Computed values

compound & symmetry & functional & result \\
\hline
(NH4)7Li(NH3)(IO4)8 & P1 & HSE06+D3 & volume 11 Å³/atom \\
calcium zinc lead arsenide (CaZnPbAs2) & P-3m1 & rev-vdW-DF2 & E_f -0.6 eV per atom \\
ZnIn5Al3SnN10 & P1 & r²SCAN & volumetric mass density 6.06 g/cm^3; decomposition energy (negative if stable) 29 meV atom⁻¹; energy of cohesion 4.30 eV per atom \\
Sc4Hf4Ge7Se21 & P3 & r2SCAN+D4 & energy of exfoliation 35.6 meV/Å²; exfoliation energy per unit area without the van der Waals term 23.5 meV/Å² \\